According to r2SCAN on HSE06 geometries, a Mn_Ti center in anatase TiO2 (charge 0, spin 3/2, about D2d symmetry, nucleus: Mn with 6 O at 1.89 to 1.90 Å, part of the defect and with the most spin) (remark: transition-metal guests' couplings missed their lab check; the orbital term is left out, and may be large) has an isotropic ⁵⁵Mn hyperfine coupling a of -113 MHz and an axial ⁵⁵Mn hyperfine coupling b (A∥ = a + 2b) of 0.26 MHz.